Computed values

formula & theory & remark & result \\
\hline
amorphous Al80Sc20 oxynitride with 35% N & r2SCAN with HSE06's shift & a learned potential made the glass & calculated E$_{Tauc}$ 4.472 eV; refractive index at 633 nm 1.932 \\
non-crystalline Hf$_{0.76}$Al$_{0.13}$La$_{0.11}$O$_x$N$_y$ (N/(N+O) = 0.34) & r2SCAN with HSE06's shift & a learned potential made the glass & calculated E$_{Tauc}$ 3.592 eV; refractive index at 633 nm 2.290 \\
non-crystalline Ta$_{0.84}$Al$_{0.16}$O$_{2.34}$ & r2SCAN with HSE06's shift & a learned potential made the glass & calculated E$_{Tauc}$ 4.751 eV; refractive index at 633 nm 2.022 \\
non-crystalline Al$_{0.8}$Mg$_{0.15}$Si$_{0.05}$O$_{1.45}$ & r2SCAN with HSE06's shift & a learned potential made the glass & calculated E$_{Tauc}$ 5.413 eV; refractive index at 633 nm 1.651 \\
non-crystalline Si$_{0.91}$B$_{0.09}$O$_x$N$_y$ (N/(N+O) = 0.71) & r2SCAN with HSE06's shift & a learned potential made the glass & calculated E$_{Tauc}$ 4.785 eV; refractive index at 633 nm 1.902 \\
non-crystalline As$_{31}$S$_{27}$Se$_{31}$Si$_{11}$ & r2SCAN with HSE06's shift & a learned potential made the glass; this method failed a lab check: Tauc gap, between like materials & calculated E$_{Tauc}$ 1.857 eV \\
non-crystalline HfO$_2$-SiO$_2$-Al$_2$O$_3$ (39.4 mol% SiO$_2$ and 6.4 mol% Al$_2$O$_3$, balance HfO$_2$) & r2SCAN with HSE06's shift & a learned potential made the glass & calculated E$_{Tauc}$ 5.979 eV; refractive index at 633 nm 1.829 \\
amorphous Al63Ta37 oxide & r2SCAN with HSE06's shift & a learned potential made the glass & calculated E$_{Tauc}$ 5.069 eV; refractive index at 633 nm 1.843 \\
non-crystalline Si$_{0.94}$Y$_{0.06}$O$_{1.97}$ & r2SCAN with HSE06's shift & a learned potential made the glass & calculated E$_{Tauc}$ 6.844 eV; refractive index at 633 nm 1.500 \\
amorphous Ti55Ge45 oxide & r2SCAN with HSE06's shift & a learned potential made the glass & calculated E$_{Tauc}$ 4.247 eV; refractive index at 633 nm 2.064 \\
non-crystalline GeO$_2$-HfO$_2$-Ta$_2$O$_5$-SiO$_2$ (31 mol% HfO$_2$, 14.9 mol% Ta$_2$O$_5$ and 12.6 mol% SiO$_2$, balance GeO$_2$) & r2SCAN with HSE06's shift & a learned potential made the glass & calculated E$_{Tauc}$ 5.212 eV; refractive index at 633 nm 1.864 \\
non-crystalline Ge$_{38}$Se$_{34}$Te$_{28}$ & r2SCAN with HSE06's shift & a learned potential made the glass; this method failed a lab check: Tauc gap, between like materials & calculated E$_{Tauc}$ 0.717 eV \\
non-crystalline Zr$_{0.67}$Y$_{0.26}$Si$_{0.07}$O$_x$N$_y$ (N/(N+O) = 0.36) & r2SCAN with HSE06's shift & a learned potential made the glass & calculated E$_{Tauc}$ 3.416 eV; refractive index at 633 nm 2.382 \\
amorphous Ge50Te35Se15 & r2SCAN with HSE06's shift & a learned potential made the glass; this method failed a lab check: Tauc gap, between like materials & calculated E$_{Tauc}$ 0.517 eV \\
amorphous Ti43Te57 oxide & r2SCAN with HSE06's shift & a learned potential made the glass & calculated E$_{Tauc}$ 3.486 eV; refractive index at 633 nm 2.273 \\
amorphous Ge44Si16Se40 & r2SCAN with HSE06's shift & a learned potential made the glass; this method failed a lab check: Tauc gap, between like materials & calculated E$_{Tauc}$ 0.919 eV \\
amorphous B39Al24Si24P13 oxide & r2SCAN with HSE06's shift & a learned potential made the glass & calculated E$_{Tauc}$ 7.374 eV; refractive index at 633 nm 1.496 \\
non-crystalline Zr$_{0.79}$Hf$_{0.21}$O$_2$ & r2SCAN with HSE06's shift & a learned potential made the glass & calculated E$_{Tauc}$ 5.062 eV; refractive index at 633 nm 2.178 \\
non-crystalline Si$_{0.67}$Ca$_{0.33}$O$_x$N$_y$ (N/(N+O) = 0.59) & r2SCAN with HSE06's shift & a learned potential made the glass & calculated E$_{Tauc}$ 4.780 eV; refractive index at 633 nm 1.869 \\
amorphous Al67Si21Y12 oxide & r2SCAN with HSE06's shift & a learned potential made the glass & calculated E$_{Tauc}$ 6.193 eV; refractive index at 633 nm 1.673 \\
amorphous Hf66Ta28Ti6 oxide & r2SCAN with HSE06's shift & a learned potential made the glass & calculated E$_{Tauc}$ 4.643 eV; refractive index at 633 nm 2.105 \\
non-crystalline Hf$_{0.84}$Zr$_{0.16}$O$_2$ & r2SCAN with HSE06's shift & a learned potential made the glass & calculated E$_{Tauc}$ 5.299 eV; refractive index at 633 nm 2.110 \\
non-crystalline As$_{21}$Se$_{53}$Si$_{26}$ & r2SCAN with HSE06's shift & a learned potential made the glass; this method failed a lab check: Tauc gap, between like materials & calculated E$_{Tauc}$ 2.061 eV \\
non-crystalline Si$_{0.55}$B$_{0.45}$O$_x$N$_y$ (N/(N+O) = 0.37) & r2SCAN with HSE06's shift & a learned potential made the glass & calculated E$_{Tauc}$ 5.121 eV; refractive index at 633 nm 1.667 \\
non-crystalline Ta$_2$O$_5$-SiO$_2$-Nb$_2$O$_5$-TeO$_2$ (15.9 mol% Ta$_2$O$_5$, 13.4 mol% SiO$_2$ and 6.1 mol% Nb$_2$O$_5$, balance TeO$_2$) & r2SCAN with HSE06's shift & a learned potential made the glass & calculated E$_{Tauc}$ 3.803 eV; refractive index at 633 nm 2.097 \\
amorphous Ge47Sb9Se29Te15 & r2SCAN with HSE06's shift & a learned potential made the glass; this method failed a lab check: Tauc gap, between like materials & calculated E$_{Tauc}$ 0.567 eV \\
non-crystalline TiO$_2$-Nb$_2$O$_5$-GeO$_2$ (23.5 mol% GeO$_2$ and 17.6 mol% Nb$_2$O$_5$, balance TiO$_2$) & r2SCAN with HSE06's shift & a learned potential made the glass & calculated E$_{Tauc}$ 4.231 eV; refractive index at 633 nm 2.168 \\
non-crystalline Ge$_{19}$Sb$_{19}$Te$_{62}$ & r2SCAN with HSE06's shift & a learned potential made the glass; this method failed a lab check: Tauc gap, between like materials & calculated E$_{Tauc}$ 0.620 eV \\
non-crystalline ZrO$_2$-Y$_2$O$_3$ (31.6 mol% Y$_2$O$_3$, balance ZrO$_2$) & r2SCAN with HSE06's shift & a learned potential made the glass & calculated E$_{Tauc}$ 5.258 eV; refractive index at 633 nm 2.070 \\
non-crystalline Ge$_{11}$Si$_{29}$Te$_{60}$ & r2SCAN with HSE06's shift & a learned potential made the glass; this method failed a lab check: Tauc gap, between like materials & calculated E$_{Tauc}$ 1.102 eV \\
amorphous Ge40Sb20Se40 & r2SCAN with HSE06's shift & a learned potential made the glass; this method failed a lab check: Tauc gap, between like materials & calculated E$_{Tauc}$ 0.579 eV \\
amorphous Si65Al20Ca15 oxide & r2SCAN with HSE06's shift & a learned potential made the glass & calculated E$_{Tauc}$ 6.814 eV; refractive index at 633 nm 1.524 \\